First-principles data

## NbV2O6 (space group P1, triclinic)
r2SCAN results
V/N: 11.4 Å³/atom